Simulation summary

a-SiO2 surface at a coverage of 4.1 F nm⁻², etch step (*O)2SiF2 + HF(g) + H2O(g) → (*O)SiF3 + *OH + H2O(g) (HF breaking the Si-O back bond, with H2O as the proton's relay; once the site has reacted with 1 HF), at the Si that starts bonded to F at 1.56, F at 1.57, O at 1.60 and O at 1.60 Å, whose 1.60 Å bond breaks, 1.45 nm² cell / RPBE//r2SCAN+rVV10 (remark: r2SCAN+rVV10 missed its lab check on barriers; a barrierless path may exist; a higher saddle may lie on the way; one patch of a glass that a learned potential made; one site of one small amorphous model; the saddle covers only a later part of the step; the surface is metastable, as it has a lower form) / E_a (from the adsorbed state) 0.56 eV / ΔE‡ measured from the separated reactants 0.34 eV / overall activation energy (maximum energy rise from any state to any later state, desorption included) 0.56 eV